Simulation summary

DFT (r2SCAN) run on brookite (titanium(IV) oxide), (021) surface plane finished: ionisation energy = 7.66 eV; vs expt.: TiO2 (phase not stated): ionisation energy = 7.3 eV
Meep, on r2SCAN run on Sc2SiTe in Cmcm finished: wire-grid polarisation extinction ratio for 193 nm light = 22.2 dB, pass-axis transmittance of the wire grid at 193 nm = 30 %
r2SCAN+D4 run on CdI2-type zirconium(IV) selenide finished: enthalpy of formation = -1.58 eV atom⁻¹
Boltzmann equation in PET-MAD, on a structure that the potential relaxed and DFT didn't run on TiSn₂O₆ in P4₂/mnm, #136, temperature: 300 finished: mean LTC at 300 K (phonon Boltzmann equation, machine-learned force field) = 19.14 W m-1 K-1, BTE-calculated κ_latt in the direction of easiest heat flow at 300 K (ML interatomic potential) = 20.16 W m-1 K-1, lattice contribution to the thermal conductivity at 300 K, minimized over direction (Boltzmann equation, ML interatomic potential) = 18.62 W m-1 K-1, anisotropy factor κ_lat(max)/κ_lat(min) at T = 300 K from the BTE with MLIP force constants = 1.08, isotopically pure mean κL at 300 K (MLIP, BTE) = 19.65 W m-1 K-1, average fractional linewidth Γ/ω at T = 300 K from the phonon BTE with an ML potential = 1.34 %